First-principles data

We ran r²SCAN on r²SCAN+rVV10 geometries on a surface Y atom (bonded to 5 O, and to S of the adsorbate; 1.5 Å below the adsorbate-free surface's top heavy atom; one of 3 alike) beside the adsorbed product of the step OH* + EtSH → SEt* + H2O on hydroxylated bixbyite Y2O3(111), with 3.1 bridging OH per nm² (coverage 0.52 per nm²) (remark: the product may have lower forms) and found that its Bader charge of Y (ground state) is 2.18 e, its Bader charge of Y (with the core hole, counting its charge) is 2.47 e and its range of the initial-state Y 3d5/2 shifts over the like atoms (highest less lowest) is 0.14 eV.
We ran transition-state theory with Eckart tunneling on ωB97M-V//ωB97X-D3(BJ) on the gas-phase protolysis RuCp2 + CH3OH → Ru(CH3O)Cp + CpH (remark: this method missed its lab check on rates) and found that its log10 of the rate constant in cm³ molecule⁻¹ s⁻¹ (100 °C, high-pressure limit) is -42.7, its log10 of the rate constant in cm³ molecule⁻¹ s⁻¹ (200 °C, high-pressure limit) is -36.4, its log10 of the rate constant in cm³ molecule⁻¹ s⁻¹ (300 °C, high-pressure limit) is -32.3 and its log10 of the rate constant in cm³ molecule⁻¹ s⁻¹ (400 °C, high-pressure limit) is -29.4.
When rhodium in place of an tungsten atom in amorphous Ni55W45 (sample mean, one value per site) is calculated with DFT-r2SCAN (remark: a learned potential made the glass), the Bader charge of Rh is -0.69 e, the Bader volume of Rh is 16.1 Å³, the magnetic moment of Rh is 0.0 μB and the distance from Rh to its nearest atom is 2.54 Å.
We ran DFT-HSE06 on B(i) in cubic BN [F-43m, #216] (charge +2, spin 1/2, about C3v symmetry, nucleus: N with 4 B at 1.50 to 1.59 Å, 2.49 Å from the atom with the most spin, mean of 3 alike) (remark: this charge is never the stable one) and found that its isotropic ¹⁴N hyperfine coupling a is 9.47 MHz, its axial ¹⁴N hyperfine coupling b (A∥ = a + 2b) is 1.34 MHz, its quadrupole coupling eQVzz/h of ¹⁴N is 0.46 MHz, its field-gradient asymmetry η is 0.33, its net spin on the atom (in its Voronoi cell) is 0.024 electrons and its net s spin on the atom (in its PAW sphere) is 0.003 electrons.
We ran r²SCAN+rVV10 on calcium-doped Hf0.5Zr0.5O2 in the polar Pca2_1 phase, Ca on 3.12% of cation sites with compensating V_O on 1.56% of O sites (fully relaxed, single Zr16Hf15CaO63 SQS) and found that its density is 7.989 g/cm³ and its effective polar phonon frequency is 304 cm-1.
When the reaction Si2H6(g) → SiH3* + SiH3* (dissociative adsorption) at the two atoms of the upper terrace's last dimer (bare Si and bare Si) on otherwise H-covered Si(001)-2×1 with rebonded SB steps (4.73 nm² cell) is calculated with r²SCAN+rVV10, the length of the new Si-Si bond in the product (shorter of two) is 2.34 Å and the length of the new Si-Si bond in the product (longer of two) is 2.34 Å.
We ran DFT-HSE06 on wurtzite GaN alloyed with Be and Sn at 16.7% and 16.7% of the cation sites, respectively (fully relaxed, single Ga32Be8Sn8N48 SQS) (remark: not checked against measurements) and found that its electromechanical coupling kt² is 1.9 %.
We ran transition-state theory on rev-vdW-DF2//r²SCAN+rVV10 on the reaction OctSH → SH* + C8H17* (OctSH = 1-octanethiol) on bare Cu(111) surface (1.48 nm² supercell, gas pressure 10 Pa) (remark: this method missed its lab check on sticking probabilities; the product can fall back, so it assumes a further step that takes 1 s; with estimated vibrations) and found that its log10 of the net rate per site in s⁻¹, ignoring competing reactions (150 °C) is -2.8, its log10 of the net rate per site in s⁻¹, ignoring competing reactions (250 °C) is -5.0, its log10 of the net rate per site in s⁻¹, ignoring competing reactions (350 °C) is -6.7 and its log10 of the net rate per site in s⁻¹, ignoring competing reactions (450 °C) is -7.9.
We ran harmonic transition-state theory on r²SCAN+rVV10//rev-vdW-DF2 on the reaction SiH* → H* + Si* on Si-terminated CoSi2(111) (remark: the same calculation in rev-vdW-DF2 missed its lab check on barriers) and found that its log10 of the forward rate constant in s⁻¹ (200 °C) is 1.2, its log10 of the forward rate constant in s⁻¹ (300 °C) is 3.3, its log10 of the forward rate constant in s⁻¹ (400 °C) is 4.8 and its log10 of the backward rate constant in s⁻¹ (300 °C, per site at unit coverages) is 4.3.
We ran r²SCAN+rVV10 on XeF2 adsorbed on fluorinated α-Al2O3(0001), with 15.3 bridging F per nm² (coverage 0.73 per nm², intact) and found that its net Bader charge on the adsorbate is 0.01 e and its vacuum level shift on adsorption is 0.01 eV.
We ran ωB97M-V//ωB97X-D3(BJ) on the gas-phase dissociation AlBr3(py)⁺ → AlBr3⁺ + pyridine (py: pyridine) (remark: not checked against measurements) and found that its dissociation energy at 0 K is 3.11 eV.
We ran rev-vdW-DF2 on the reaction SiCl2I2* → SiCl2I* + I* on Si-terminated IrSi(011) (axes b < a < c) (remark: this method missed its lab check; DFT didn't follow the whole path) and found that its activation barrier from the adsorbed reactant is 0.09 eV and its energy of the transition state relative to the gas-phase reactant is -0.74 eV.
We ran rev-vdW-DF2 on CH3CH2CH3 on Ir(211) and found that its C-C bond length within the adsorbate is 1.52 Å and its C-H bond length within the adsorbate is 1.14 Å.
We ran harmonic transition-state theory on r²SCAN+rVV10//rev-vdW-DF2 on the reaction cyclo[C(CH2)CHCHCHCH]* → cyclo[C(CH2)CCHCHCH]* + H* on Al/Sc-terminated Al3Sc(111) (remark: the same calculation in rev-vdW-DF2 missed its lab check on barriers) and found that its log10 of the forward rate constant in s⁻¹ (200 °C) is -1.3, its log10 of the forward rate constant in s⁻¹ (300 °C) is 1.2, its log10 of the forward rate constant in s⁻¹ (400 °C) is 3.0, its log10 of the backward rate constant in s⁻¹ (300 °C, per site at unit coverages) is 0.5 and its log10 of the reaction probability per collision from the gas (300 °C) is 0.0.
We ran PBE0-D3(BJ)/SMD//B3LYP-D4 on the aqueous cleavage of the Si-N bond of Si(NH2)3-N(SiH3)2 (a cluster model of silicon nitride) by acid hydrolysis with H3O⁺ (3 further explicit waters, etchant at 1 mol/L, associative path) (remark: this method missed its lab check; probably overstates the barrier, as another protonated group would leave first; ωB97M-V's Si-N barriers are far below those from measured etch rates) and found that its Gibbs energy barrier at 25 °C (largest rise from the reactants or any minimum reached first) is 73.6 kJ/mol and its log10 of the Eyring rate per bond in s⁻¹ (25 °C, 1 mol/L of etchant) is -0.1.
When Al(C) in hexagonal MoC [P-6m2, #187] is calculated with DFT-r2SCAN, the Bader charge of Al is 1.83 e, the magnetic moment of Al is 0.0 μB, the relaxation volume is 11.2 Å³, the shortest Al-Mo distance is 2.34 Å and the shortest Al-C distance is 2.80 Å.
When the aqueous half-reaction [PtCl2(OH)2(H2O)2] + 2 H⁺ + 2 e⁻ ⇌ [PtCl2(H2O)2] + 2 H2O is calculated with ωB97M-V/SMD//B3LYP-D4 with no outer waters (remark: this method missed its lab check; the method's mean absolute error on like measurements is 0.49 V), the standard reduction potential vs SHE is 1.24 V.
When one triplet O2 molecule in hydrogenated amorphous silicon carbonitride (SiCN:H) with 39% H (modelled as Si36N22C28H54) (at one cell's lowest site, centred 2.79 Å from the nearest atom of the undisturbed glass, closest contact O to H 2.67 Å, at rest) is calculated with r²SCAN+rVV10 (remark: the glass is a bond-switching model; the search can miss sites where the gas takes an electron or reacts), the Bader charge of the molecule is -0.03 e, the share of the free molecule's spin that stays on it is 0.99, the bond length in the molecule is 1.226 Å, the largest displacement of an atom of the glass is 0.14 Å and the strain energy of the glass is 0.00 eV.
We ran r²SCAN-D4//ωB97X-D3(BJ) on dissociative ionization of gas-phase Ti(SiCl3)Cl3 by electron impact to give Ti(SiCl3)Cl2⁺ + Cl + 2e⁻ (remark: not checked against measurements; a ground state's spin is unsure) and found that its thermochemical threshold energy at 0 K is 11.65 eV.
We ran DFT-r2SCAN on the Σ97 (978)[11-2] symmetric tilt grain boundary in bcc Mo (remark: this method missed its lab check) and found that its grain boundary energy is 2.137 J/m² and its excess volume per area is 0.26 Å.
When cubic GaAs [F-43m, #216] (uniaxial strain εzz, z ⊥ (111), εxx = εyy = εxy = 0) is calculated with DFT-r2SCAN (remark: past the first instability in r2SCAN), the lowest phonon frequency (over a small supercell's wavevectors without the translations, negative if imaginary, at 15% tensile strain) is 1.87 THz.
We ran r²SCAN ΔSCF on r²SCAN+rVV10 geometries on a surface Ru atom (bonded to 6 Al and 4 Ru, and to P of the adsorbate; 0.1 Å above the adsorbate-free surface's top heavy atom) beside intact adsorbed PCl3 on clean RuAl(110) surface (areal coverage of 1.00 per square nanometer) (remark: its lab check passed, but had no case like this; its calibration, in a metal, may not carry over; at best metastable, as a reacted form is lower) and found that its core-level Ru 3d5/2 binding energy (from the Fermi level, calibrated to one measured line) is 279.12 eV.
When the TiN/Al0.67Sc0.33N/TiN stack in short circuit ((0001)-oriented wurtzite film, Ti-terminated (111) electrodes) (8 cation planes thick, ordered alloy with zigzag chains of the rarer cation, rock-salt TiN strained to fit the film, abrupt single-domain model, with 2/3 N added for each outermost cation at its top interface, polarized toward the top interface) is calculated with PBEsol with a finer k-mesh on r²SCAN+rVV10 geometries (remark: not checked against measurements; the electrode is strained by up to 5.6%; includes any change in the interface's reconstruction), the energy change from the stoichiometric interface (relative to N2 at 0 K, uncorrected) is -2.51 eV per N added.
We ran r²SCAN+rVV10//PBE0-D3(BJ) on the gas-phase reaction AlH2(acac) → AlH(CH3C(O)CHC(CH2)O) + H2 (acac: acetylacetonate) (remark: the same calculation in ωB97M-V missed its lab check on main-group barriers) and found that its activation enthalpy at 298 K (one step) is 179.0 kJ/mol.